Simulation summary

Zr₃SiO₈ (P2/m) was studied in GW (G0W0@PBE), where its calculated smallest direct gap equals 4.340 eV. Within GGA-PBE, La₂ScAlO₆ (P4/mmm) is found to have an electron effective mass of 0.59 electron masses. Within PBE+U, Mg₂NiAs₂O₈ (P2₁/c) is found to have a volume of 13.7 Å³ per atom. PbSrTi₂O₆ (Pmm2) was studied in SevenNet-0 (machine-learned potential) (remark: without LO-TO splitting), where its highest zone-center phonon equals 757 cm⁻¹. GeSi3O8 (C2/m) was studied in WC (remark: doubtful: it includes the strain energy of another functional's geometry), where its formation energy equals -2.45 eV per atom. Within GGA-PBE, SnAs (Fm-3m) (on the lattice of SnP) is found to have a density of states within about 0.2 eV of the Fermi level of 0.300 states/eV per atom and a mean Fermi velocity of 15.35 10⁵ m/s. Within GGA-PBE, Hf₂SiN₄ (Cc) is found to have an electron effective mass of 1.44 electron masses. HfSSe (P3m1) was studied in HSE, where its calculated smallest direct gap equals 2.468 eV.